First-principles data

Formula  Space group  System  Method  Remark  Result
HfPdCu  P4/mmm  -  MACE-MPA-0 (machine-learned potential)  without LO-TO splitting  highest phonon wavenumber at q = 0 (without LO–TO splitting) 166 cm⁻¹
B1 silver bromide  -  neutral Cu interstitial, Br-rich environment, 32 atoms per supercell  PET-OMat-S (machine-learned potential)  -  formation enthalpy 1.11 eV
Ba₂AuCu  Amm2  neutral Au monovacancy, 24-atom supercell, elemental reference states  HSE06  doubtful: it includes the strain energy of another functional's geometry  formation enthalpy 1.67 eV
TiCoAl₅  P4/mmm  neutral Co on the Al site (11-fold site), 28-atom supercell  r²SCAN  -  N(E) within ~0.4 eV of EF 0.441 states/eV per atom
Mo₆CoIr  Pm3̄  -  PET-OMat-S (machine-learned potential)  -  E_mix (ref. Mo₃Ir and Mo₃Co, both Pm3̄n) 0.854 meV/atom
Pt₂NiCu₃  C2/m  -  r2SCAN+rVV10  -  N(E) within ~0.2 eV of EF 0.549 states/eV per atom
MnNi₄Ge(100) surface  C2/m  film 15.0 angstroms in thickness  HSE06  -  calculated band gap 0.00 eV
Zr3Zn3N  Fd-3m  Au substituting for Zn (12-fold site), 1 in 12  OFR2  -  N(E) within ~0.4 eV of EF 0.649 states/eV per atom